Compound; Space group; System; observed; Functional; Result
BaLa2S4; #122; -; -; r2SCAN, of the electrons alone, at long wavelengths; "index of refraction 2.551; Δn 0.024"
Cs2(HF2)Br; C2/m; -; -; r2SCAN+rVV10; V/N 24.0 Å^3/atom
LaZnSbO; #129; -; -; derived from G0W0@r2SCAN; theoretical G0W0 bandgap mismatch relative to a target of 1.7 eV 0.91 eV
SrTl; #221; -; -; PBEsol; "ω_log 4.9 meV; London magnetic penetration depth of the defect-free crystal 46 nm; intrinsic coherence length ξ0 726 nm; twice the first moment of the Eliashberg function α²F(ω) 29 meV²"
LiNi2Al3; P-3m1; -; -; r²SCAN; "density 4.69 g/cm3; E_hull (compound itself excluded from the hull) 4 meV/atom; cohesive energy of the solid 4.15 eV per atom; DOS at the Fermi level 0.25 per eV per atom"
BaMg2Sb2; P-3m1; -; density 4.47 g/cm³ (Al2CaSi2 type, X-ray density); r2SCAN+rVV10; "density 4.44 g/cm3; E_hull (compound itself excluded from the hull) -112 meV/atom; cohesive energy of the solid 3.25 eV per atom"
Cs2SiB4O9; #5; -; -; r²SCAN; theoretical Eg 5.35 eV
CaMg2Si3; #191; wavelength: 250, thickness: 10; -; PBEsol, for the best-conducting or the mean polarisation; lowest plasmon energy for the electric field along the most conductive direction or averaged over directions 13.84 eV